When a C atom (in a molecule with no bond to the surface; bonded to 3 H and O) of intact adsorbed SiMe3(OMe) on Si(100)-(2×1) with every dimer capped by one OH and one H, the OH groups aligned on one side of the row (coverage 0.85 per nm²) is calculated with HSE06 ΔSCF on r2SCAN+rVV10 geometries (remark: not checked against measurements; the surface is metastable, as it has a lower form), the C 1s core-level shift vs. C bonded to 3 H and O in gas-phase SiMe3(OMe) is -0.28 eV.

When a C atom (in C12H9Co2O6; bonded to O and Co, and to 3 Ru of the surface; one of 2 alike) of reacted dicobalt hexacarbonyl tert-butylacetylene (split into C12H9Co2O6 (on O and Ru) and H (on Ru)) on O-precovered Ru(0001) (0.25 ML, hcp sites, 2×2) (coverage 0.57 per nm²) is calculated with PBEsol ΔSCF on r2SCAN+rVV10 geometries (remark: not checked against measurements; other products may be lower), the core-level C 1s binding-energy shift (relative to C bonded to O and Co in gaseous CCTBA, a mean over 6 such atoms, after adding the adsorbate-free surface's work function) is -2.42 eV.